[DFT (r2SCAN)] Cu1 Ga3 Sr4 in Pmm2: reflectivity at 450 nm = 47 %, reflectivity at 550 nm = 46 %, reflectivity at 633 nm = 51 %, reflectivity at 650 nm = 52 %
[DFT (r2SCAN)] Bi1 Nb6 Sb1 in Pm3̄: reflectivity at 450 nm = 55 %, reflectivity at 550 nm = 59 %, reflectivity at 633 nm = 56 %, reflectivity at 650 nm = 56 %
[DFT (r2SCAN)] La2CuAl3 in P63/mmc: reflectivity at 450 nm = 62 %, reflectivity at 550 nm = 65 %, reflectivity at 633 nm = 62 %, reflectivity at 650 nm = 61 %
[DFT (r2SCAN)] Ag1 Pd5 Se8 in F4̄3m: reflectivity at 450 nm = 55 %, reflectivity at 550 nm = 54 %, reflectivity at 633 nm = 52 %, reflectivity at 650 nm = 52 %
[DFT (r2SCAN)] Pd2 Si2 Yb1 in I4/mmm: reflectivity at 450 nm = 44 %, reflectivity at 550 nm = 57 %, reflectivity at 633 nm = 65 %, reflectivity at 650 nm = 64 %
[DFT (r2SCAN)] VAgAu2 in P4/mmm: reflectivity at 450 nm = 60 %, reflectivity at 550 nm = 65 %, reflectivity at 633 nm = 65 %, reflectivity at 650 nm = 65 %
[DFT (r2SCAN)] Hf1 Ti5 in Immm: reflectivity at 450 nm = 53 %, reflectivity at 550 nm = 58 %, reflectivity at 633 nm = 60 %, reflectivity at 650 nm = 60 %
[DFT (r2SCAN)] Au1 C1 Ir1 Y2 in P4/mmm: reflectivity at 450 nm = 43 %, reflectivity at 550 nm = 47 %, reflectivity at 633 nm = 50 %, reflectivity at 650 nm = 50 %
[DFT (r2SCAN)] Ge1 Pd1 Sc1 in P6̄m2: reflectivity at 450 nm = 46 %, reflectivity at 550 nm = 51 %, reflectivity at 633 nm = 62 %, reflectivity at 650 nm = 62 %
[DFT (r2SCAN)] Ir2 Te3 in R3̄c: reflectivity at 450 nm = 51 %, reflectivity at 550 nm = 47 %, reflectivity at 633 nm = 46 %, reflectivity at 650 nm = 47 %
[DFT (r2SCAN)] N3 Sc2 Zr2 in C2/m: reflectivity at 450 nm = 44 %, reflectivity at 550 nm = 45 %, reflectivity at 633 nm = 51 %, reflectivity at 650 nm = 51 %
[DFT (r2SCAN)] SrAg2Ga6 in Immm: reflectivity at 450 nm = 59 %, reflectivity at 550 nm = 62 %, reflectivity at 633 nm = 61 %, reflectivity at 650 nm = 61 %
[DFT (r2SCAN)] Co1 Ru1 Si2 Sr1 in I4̄m2: reflectivity at 450 nm = 38 %, reflectivity at 550 nm = 42 %, reflectivity at 633 nm = 43 %, reflectivity at 650 nm = 42 %
[DFT (r2SCAN)] Ga1 N2 P1 Zr4 in P6̄m2: reflectivity at 450 nm = 54 %, reflectivity at 550 nm = 52 %, reflectivity at 633 nm = 53 %, reflectivity at 650 nm = 53 %
[DFT (r2SCAN)] Ba1 Cu1 Sr3 in Pm3̄m: reflectivity at 450 nm = 44 %, reflectivity at 550 nm = 70 %, reflectivity at 633 nm = 64 %, reflectivity at 650 nm = 62 %
[DFT (r2SCAN)] Au3 Fe1 Pd4 in P4/mmm: reflectivity at 450 nm = 54 %, reflectivity at 550 nm = 59 %, reflectivity at 633 nm = 65 %, reflectivity at 650 nm = 66 %
[DFT (r2SCAN)] Mg1 Ru1 Sn4 in I4/mcm: reflectivity at 450 nm = 55 %, reflectivity at 550 nm = 59 %, reflectivity at 633 nm = 60 %, reflectivity at 650 nm = 60 %
[DFT (r2SCAN)] Ir2 Lu1 in Fd3̄m: reflectivity at 450 nm = 65 %, reflectivity at 550 nm = 67 %, reflectivity at 633 nm = 65 %, reflectivity at 650 nm = 64 %
[DFT (r2SCAN)] Ca2Pd2Pt6P in Amm2: reflectivity at 450 nm = 55 %, reflectivity at 550 nm = 61 %, reflectivity at 633 nm = 63 %, reflectivity at 650 nm = 63 %
[DFT (r2SCAN)] Bi1 C2 Ti3 in P6₃/mmc: reflectivity at 450 nm = 47 %, reflectivity at 550 nm = 42 %, reflectivity at 633 nm = 49 %, reflectivity at 650 nm = 51 %
[r2SCAN+rVV10] As2 Ge2 Sr1 in R3̄m: reflectivity at 450 nm = 56 %, reflectivity at 550 nm = 47 %, reflectivity at 633 nm = 46 %, reflectivity at 650 nm = 46 %
[DFT (r2SCAN)] Cu1 Pt8 Y3 in R3m: reflectivity at 450 nm = 59 %, reflectivity at 550 nm = 59 %, reflectivity at 633 nm = 54 %, reflectivity at 650 nm = 53 %
[DFT (r2SCAN)] Rh9 Ti2 W1 in R3m: reflectivity at 450 nm = 71 %, reflectivity at 550 nm = 64 %, reflectivity at 633 nm = 60 %, reflectivity at 650 nm = 60 %
[DFT (r2SCAN)] Cu1 Pd6 Sb2 in C2/m: reflectivity at 450 nm = 47 %, reflectivity at 550 nm = 50 %, reflectivity at 633 nm = 56 %, reflectivity at 650 nm = 58 %
[DFT (r2SCAN)] MgCu2-type YPt₂: reflectivity at 450 nm = 62 %, reflectivity at 550 nm = 64 %, reflectivity at 633 nm = 59 %, reflectivity at 650 nm = 57 %
[DFT (r2SCAN)] Au1 Nb5 Rh4 in P4/mmm: reflectivity at 450 nm = 57 %, reflectivity at 550 nm = 63 %, reflectivity at 633 nm = 62 %, reflectivity at 650 nm = 62 %
[DFT (r2SCAN)] Ni2 Sc1 Zn4 in I4/mmm: reflectivity at 450 nm = 52 %, reflectivity at 550 nm = 47 %, reflectivity at 633 nm = 54 %, reflectivity at 650 nm = 55 %
[DFT (r2SCAN)] Co3 Ti2 Zn1 in P4/mmm: reflectivity at 450 nm = 54 %, reflectivity at 550 nm = 55 %, reflectivity at 633 nm = 51 %, reflectivity at 650 nm = 51 %
[r2SCAN+rVV10] As3 Ge1 La8 Te4 in R3̄m: reflectivity at 450 nm = 31 %, reflectivity at 550 nm = 29 %, reflectivity at 633 nm = 23 %, reflectivity at 650 nm = 24 %
[DFT (r2SCAN)] Mg2 S3 Sc1 in P3̄m1: reflectivity at 450 nm = 16 %, reflectivity at 550 nm = 13 %, reflectivity at 633 nm = 9 %, reflectivity at 650 nm = 10 %
[DFT (r2SCAN)] Sc6Ni2Al in Immm: reflectivity at 450 nm = 50 %, reflectivity at 550 nm = 53 %, reflectivity at 633 nm = 56 %, reflectivity at 650 nm = 56 %
[r2SCAN+U] Ba2 Ni1 O6 Pa1 in Fm3̄m: reflectivity at 450 nm = 12 %, reflectivity at 550 nm = 9 %, reflectivity at 633 nm = 5 %, reflectivity at 650 nm = 4 %